First-principles data

PET-MAD-S 1.6 (machine-learned potential) predicts that Au4Si (I-42m) has a volume of 18.2 Å³ per atom.
LDA predicts that Zr6Co4AgAu (I4/mmm) has a volume of 16.2 Å³ per atom.
HSE predicts that Ba3ScTi2O9 (P-3m1) (remark: doubtful: the cell isn't fully relaxed) has a volume of 13.3 Å³ per atom.
r²SCAN+D3(BJ) predicts that VMo11 (Immm) has a volume of 15.2 Å³ per atom.
r²SCAN predicts that Hf3Te (I-4) has a volume of 22.0 Å³ per atom.
GGA-PBEsol predicts that Pt4CuAgGa2 (Cmmm) has a volume of 14.4 Å³ per atom.
MACE-MPA-0 (machine-learned potential) gives Cr5Ir4 (I4/mmm) a volume of 13.2 Å³ per atom.
r²SCAN predicts that NbMoC2 (P-62m) has a volume of 10.9 Å³ per atom.
r²SCAN predicts that La4RuAu (C2/c) has a volume of 29.9 Å³ per atom.
GGA-PBEsol predicts that Sc2PSe (Pmmn) has a volume of 18.9 Å³ per atom.
SG4 predicts that Li2HgSnS3Te (Cm) has a volume of 24.3 Å³ per atom.
EAM (force field) predicts that Co2NiCu (P3m1) has a volume of 11.3 Å³ per atom.